With r2SCAN, we obtain for silver ditungstate (C2/m) an average Bader volume of Ag of 19.3 Å^3, an average Bader volume of W of 10.8 Å^3 and an average Bader volume of O of 16.2 Å^3.
Calculations on La2ScPt2 (P4/mbm) with r2SCAN yield an average Bader volume of La of 22.5 Å^3, an average Bader volume of Sc of 18.9 Å^3 and an average Bader volume of Pt of 30.3 Å^3.